Simulation summary

[PBEsol on HSE06 geometries] bixbyite In2O3 (Ia-3), Hf on In's site next to a vacancy of In, charge -1, spin 1/2, on the In site with 6 O at a mean 2.18 Å and the In site with 6 O at a mean 2.19 Å, about C1 symmetry, nucleus: In with 6 O at 2.12 to 2.22 Å, 2.16 Å from the atom with the most spin (remark: this charge is never the stable one; the isotropic part lacks core polarization): indium-115 isotropic HFC constant = -126 MHz, ¹¹⁵In dipolar hyperfine coupling T (A∥ = A_iso + 2T) = -1.58 MHz
[DFT-HSE06] indium phosphide, Ga(P) center, charge +3, spin 1/2, about Cs symmetry, nucleus: In with 4 P at 2.54 to 2.59 Å, 5.72 Å from the atom with the most spin, mean of 2 alike (remark: this charge is never the stable one; the isotropic part lacks core polarization): indium-115 isotropic HFC constant = 50.2 MHz, ¹¹⁵In dipolar hyperfine coupling T (A∥ = A_iso + 2T) = 10.1 MHz
[PBEsol on HSE06 geometries] gallium nitride, V(N)–In(Ga) complex, charge +2, spin 1/2, about Cs symmetry, nucleus: In with 3 N at 2.10 to 2.11 Å, part of the defect and with the most spin (remark: the isotropic part lacks core polarization): indium-115 isotropic HFC constant = 656 MHz, ¹¹⁵In dipolar hyperfine coupling T (A∥ = A_iso + 2T) = 84.0 MHz
[PBEsol on HSE06 geometries] monoclinic HfO2 (P21/c), In on Hf's site next to N on O's site, charge +3, spin 1/2, on the O site with 3 Hf at a mean 2.08 Å, about C1 symmetry, nucleus: In with 6 O at 2.07 to 2.26 Å, part of the defect, 2.93 Å from the atom with the most spin (remark: the isotropic part lacks core polarization): indium-115 isotropic HFC constant = -8.35 MHz, ¹¹⁵In dipolar hyperfine coupling T (A∥ = A_iso + 2T) = 0.49 MHz